First-principles data

With DD-RSH-CAM, we obtain for the Cr interstitial in β-trisilicon tetranitride (remark: a lower state may be missing; a further charge may be stable; the carriers may be the host's own; a charge may not be stable; this method missed its lab check) a minimum stable charge state of -4 e. Calculations on La substituting for C in 4H-carborundum (space group P6_3mc, hexagonal) (at the 2b Wyckoff position with 4 Si nearest neighbours, average distance 1.88 Å) with r2SCAN with HSE06 band edges (remark: this method missed its lab check) yield a minimum stable charge state of -1 e. With r2SCAN with HSE06 band edges, we obtain for Hf on Si's site in alpha-quartz SiO2 (space group P3221) (remark: the carriers may be the host's own) a minimum stable charge state of -2 e. With r2SCAN+rVV10 with HSE06 band edges, we obtain for Gd substituting for Mo in molybdenite (moly disulfide) (space group P6_3/mmc, hexagonal) (remark: a charge may not be stable; this method missed its lab check) a minimum stable charge state of -3 e. With DD-RSH-CAM, we obtain for Ga substituting for Zr in ordered Hf0.5Zr0.5O2 (space group P-1, triclinic) (ordered phase of the alloy) (remark: the carriers may be the host's own; a charge may not be stable; this method missed its lab check) a minimum stable charge state of -3 e. Calculations on Sb on Te's site in ZnTe (space group F-43m) with DD-RSH-CAM (remark: a lower state may be missing; a further charge may be stable; this method missed its lab check) yield a minimum stable charge state of -1 e. With HSE06, we obtain for interstitial Fe in monoclinic HfO2 (space group P21/c) (remark: a lower state may be missing; a charge may not be stable; this method missed its lab check) a minimum stable charge state of -2 e. With DD-RSH-CAM, we obtain for the Ti interstitial in ordered Ge0.25Si0.75 (space group P-4m2, tetragonal) (ordered phase of the alloy) (remark: a lower state may be missing; this method missed its lab check) a minimum stable charge state of 0.00 e. With DD-RSH-CAM, we obtain for the Fe interstitial in α-aluminum(III) oxide (space group R-3c, rhombohedral) (remark: a lower state may be missing; this method missed its lab check) a minimum stable charge state of -2 e. Calculations on As substituting for N in wurtzite aluminium nitride (space group P6_3mc, hexagonal) with r2SCAN with HSE06 band edges (remark: a further charge may be stable) yield a minimum stable charge state of 0.00 e. With DD-RSH-CAM, we obtain for the Zn interstitial in zinc-blende Ge0.5Si0.5 (remark: a lower state may be missing; a further charge may be stable; this method missed its lab check) a minimum stable charge state of 0.00 e. With r2SCAN with HSE06 band edges, we obtain for Ce substituting for Y in cubic yttrium sesquioxide (space group Ia-3, cubic) (at the 8a Wyckoff position with 6 O nearest neighbours, average distance 2.28 Å) (remark: the carriers may be the host's own; a charge may not be stable; not checked against measurements) a minimum stable charge state of -1 e. With DD-RSH-CAM, we obtain for As on In's site in zinc-blende InSb (space group F-43m) (remark: this method missed its lab check) a minimum stable charge state of 0.00 e. With HSE06, we obtain for interstitial F in monoclinic ZrO2 (space group P21/c) (remark: a lower state may be missing; this method missed its lab check) a minimum stable charge state of -1 e. Calculations on C on Bi's site in rhombohedral Bi2Te3 (space group R-3m) with HSE06 (remark: this method missed its lab check) yield a minimum stable charge state of -1 e. Calculations on Ru substituting for As in diarsenic triselenide (space group C2/m, monoclinic) (4i site, CN = 6 (Se), mean d = 2.68 Å) with r2SCAN+rVV10 with HSE06 band edges (remark: a charge may not be stable; the carriers may be the host's own; a further charge may be stable; this method missed its lab check) yield a minimum stable charge state of -3 e.